Simulation summary

Q: What does PBEsol give for a (001) slab of Ca4IrCu (#15) (10.6 Å slab)?
A: The work function is 2.75 eV.

Task: estimate the WC result for a (110) slab of LaAgInGa (#216) (7.5 Å slab) (remark: doubtful: it includes the strain energy of another functional's geometry).
Answer: surface energy 0.95 J/m²

Task: estimate the PBEsol result for Ni3Fe (R-3m).
Answer: lattice constant a 2.461 Å, lattice constant c 24.19 Å, density 9.105 g/cm³, mean distance to the nearest neighbour 2.461 Å and shortest distance between two atoms 2.461 Å

Q: What does optB88-vdW give for B(N) in δ′-NbN (#194) (sublattice concentration 1/18) (remark: doubtful: it includes the strain energy of another functional's geometry)?
A: The substitution energy is 1.85 eV.

Q: What does HISS give for neutral Va(O) (4-fold site) in oxide argyrodite Li6PO5Br (cell size N_atoms = 52)?
A: The computed widest gap near the Fermi level is 6.588 eV and the computed gap between filled and empty levels is 6.588 eV.

Q: What does r²SCAN give for the (100) surface of anti-B-sesquioxide-type Mg3N2 (C2/m) (15.3 Å film)?
A: The electron affinity is 3.18 eV.

Q: What does PBEsol give for a (100) slab of Nb4Ru5Ir (#2) (8.9 Å slab)?
A: The density of states within about 0.2 eV of the Fermi level is 0.748 states/eV per atom.

Task: estimate the r2SCAN+SOC result for a neutral Ge-on-Si antisite in LaRu2GeSi (I4mm) (25-atom cell, from the pure elements) (remark: doubtful: it includes the strain energy of another functional's geometry).
Answer: defect formation energy 0.53 eV

Task: estimate the mBEEF result for the (110) surface of Ti3NSe (Cmcm) (9.2 Å film).
Answer: work function 3.64 eV

Task: estimate the HSE06 result for LiLaGe2 (#62).
Answer: density of states within about 0.4 eV of the Fermi level 0.201 states/eV per atom

Q: What does MS0 give for a (100) slab of In3Ga2Sn2 (#12) (5.1 Å slab)?
A: The density of states within about 0.2 eV of the Fermi level is 0.522 states/eV per atom.

Q: What does PET-OMat-S (machine-learned potential) give for Pb substituting for Al in MnAlSi (P4/nmm) (1 in 8)?
A: The substitution energy is 2.02 eV.

Q: What does r2SCAN+rVV10 give for Cr2Al3 (#213)?
A: The density of states within about 0.4 eV of the Fermi level is 0.714 states/eV per atom.

Q: What does LDA give for As(Ti) in Ti2Ag (#139) (sublattice concentration 1/18) (remark: doubtful: it includes the strain energy of another functional's geometry)?
A: The substitution energy is -1.14 eV.

Q: What does HSE06 give for Pd substituting for Cu (site 1 of 7) in Ni5Cu7 (P3m1) (14.3% Pd) (remark: doubtful)?
A: The net spin moment of the cell is 4.792 μB.

Task: estimate the MACE-MPA-0 (machine-learned potential) result for Ti6Ga2O (#225).
Answer: shear modulus (Hill average) 46.27 GPa, Young's modulus (Hill average) 126.1 GPa, elastic constant C11 170.2 GPa, elastic constant C12 143.7 GPa, elastic constant C44 99.41 GPa and Poisson's ratio (Hill average) 0.362